Calculated properties

A neutral Sc-on-In antisite (ScIn) in ordered Sc₀.₇₅In₀.₂₅N (I4/mmm) (32-atom cell, from the pure elements) was studied in MACE-MPA-0 (machine-learned potential), where its formation energy E_f equals -4.68 eV.
Within DFT-PBE, the Ba1 S1 Se1(010) surface (Cc) (9.9 Å film) is found to have an EA of 3.10 eV.